First-principles data

According to r2SCAN meta-GGA, the (H$_{i}$ + C$_{As}$) complex in CuAu-I ordered As$_{2}$GaIn (P$\bar{4}$m2) (In and Ga in alternate (001) planes (the real alloy is mostly random), charge 0, Cs symmetry, local vibrational mode: the 6th highest of 6) (remark: the structure may be metastable in r2SCAN) has a harmonic frequency shift on replacing the defect's hydrogen with deuterium of -13.8 cm^-1, a harmonic frequency ratio r = ω(H)/ω(D) for deuterium substitution of the defect's hydrogen of 1.036 and a harmonic vibrational frequency shift on substituting ¹³C for the defect's ¹²C of -13.0 cm^-1.

According to DLPNO-CCSD(T)/CBS//B3LYP-D4 plus ωB97M-V/SMD solvation with no outer waters and a literature proton hydration energy, [Au(C$_{3}$H$_{4}$N$_{2}$)(H$_{2}$O)$_{3}$]³⁺(aq) ⇌ [Au(C$_{3}$H$_{4}$N$_{2}$)(OH)(H$_{2}$O)$_{2}$]²⁺(aq) + H⁺(aq) (ligand, in any protonation state: imidazole) (remark: the same calculation in ωB97M-V/SMD missed its lab check; the method's mean absolute error on like measurements is 4.4 log units) has a dissociation constant (pKa, 25 °C) of -17.5.

According to B2GP-PLYP-D3(BJ)//ωB97X-D3(BJ), the gas-phase dissociation ZrCl3(NiPr2) → ZrCl3 + NiPr2 (remark: not checked against measurements) has an energy required to break the bond at T = 0 K of 4.16 eV.

At the DFT (PBEsol) level, the band of the bend of OH bonded to two Hf (the higher in wavenumber of 2 such; one mode per cell) at the reacting site before the step O-H* + AlMe3 → O-AlMe2* + CH4 on HfO$_{2}$($\bar{1}$11) (monoclinic, hydroxylated, terminal OH 2.3/nm², bridging OH 2.3/nm²) (slab model with a cell area of 1.3 nm²) (remark: such values missed their lab check in r2SCAN+rVV10) shows a harmonic vibrational wavenumber ν̃ of 1147 cm^-1.